[DFT (r2SCAN)] Nb3GeC2 (No. 194), (10-10) surface plane: adsorption energy of the undissociated H2O molecule with the r²SCAN meta-GGA = -0.72 eV
[DFT (r2SCAN)] AuZr2N (No. 63), (0 1 0) surface plane: adsorption energy of the undissociated H2O molecule with the r²SCAN meta-GGA = -0.67 eV
[DFT (r2SCAN)] AgLaO2 (No. 166), (01-12) surface plane: adsorption energy of the undissociated H2O molecule with the r²SCAN meta-GGA = -0.70 eV
[DFT (r2SCAN)] ScGe2VSe6 (Fdd2), (111) surface: adsorption energy of the undissociated H2O molecule with the r²SCAN meta-GGA = -1.05 eV
[DFT (r2SCAN)] Tl5Ti12C8 (No. 160), (0001) surface plane: adsorption energy of the undissociated H2O molecule with the r²SCAN meta-GGA = -0.15 eV
[DFT (r2SCAN)] ordered TiGe0.5Si1.5 (No. 51), (0 0 1) surface plane: adsorption energy of the undissociated H2O molecule with the r²SCAN meta-GGA = -0.25 eV
[DFT (r2SCAN)] Mo17Ti2HfFeNiS39 (No. 1), (0 0 1) surface plane: adsorption energy of the undissociated H2O molecule with the r²SCAN meta-GGA = -1.14 eV
[DFT (r2SCAN)] Hf5N6 (No. 164), (0001) surface plane: adsorption energy of the undissociated H2O molecule with the r²SCAN meta-GGA = -0.49 eV
[DFT (r2SCAN)] Hf11N12 (No. 166), (0001) surface plane: adsorption energy of the undissociated H2O molecule with the r²SCAN meta-GGA = -0.36 eV
[DFT (r2SCAN)] TiBr3 (No. 70), (1 1 1) surface plane: adsorption energy of the undissociated H2O molecule with the r²SCAN meta-GGA = -0.89 eV
[DFT (r2SCAN)] AlPt7 (No. 127), (1 0 2) surface plane: adsorption energy of the undissociated H2O molecule with the r²SCAN meta-GGA = -0.80 eV
[DFT (r2SCAN)] Ta3Au2C2 (P-3m1), (10-10) surface: adsorption energy of the undissociated H2O molecule with the r²SCAN meta-GGA = -0.98 eV
[DFT (r2SCAN)] NbVC2 (R-3m), (10-14) surface: adsorption energy of the undissociated H2O molecule with the r²SCAN meta-GGA = -0.67 eV
[DFT (r2SCAN)] Ga9Ge2SiBiAs5 (No. 5), (1 0 0) surface plane: adsorption energy of the undissociated H2O molecule with the r²SCAN meta-GGA = -0.79 eV
[DFT (r2SCAN)] PdNi5TaTe2 (No. 12), (1 0 0) surface plane: adsorption energy of the undissociated H2O molecule with the r²SCAN meta-GGA = -0.27 eV
[DFT (r2SCAN)] Ni3CoSi8 (No. 221), (1 1 1) surface plane: adsorption energy of the undissociated H2O molecule with the r²SCAN meta-GGA = -0.27 eV